First-principles data

crystal; space group; case; functional; result
Al6CrMn; P4/mmm; -; PBEsol+DMFT; calculated E_g 0.0 eV
HgBrI; Cmc21; at 2 GPa; HSE06+D3; "cell parameter a 4.344 Å; lattice parameter b 7.176 Å; lattice parameter c 12.65 Å; mass density 6.862 g/cm³; minimum first-shell distance around I 2.643 Å; maximum distance from I to its first-shell neighbors 2.643 Å"
PtNi2Ti; P4/mmm; biaxial ε_∥ = +3%, (001) plane; r²SCAN; calculated E_g 0.0 eV
ordered InP0.875Sb0.125; P-4m2; -; GFN1-xTB (tight binding); B_0 65 GPa
Ru3Co2; I4/mmm; +2.4% uniaxial strain along [001]; GGA-PBEsol; strain averaged over the two transverse directions -0.742 %
Sr2SiCN4; C2/m; biaxial ε_∥ = -2.4%, (001) plane; GGA-PBEsol; average volume per atom 18 Å³ per atom
ordered Sc0.375Ga0.25Al0.375N; Cmm2; -; r²SCAN; average volume per atom 12 Å³ per atom
Zn3STe2; P3m1; +0.5% strain applied along the [1-100] axis; PBEsol+D3; m_h* (harmonic average over directions) 0.266 m_0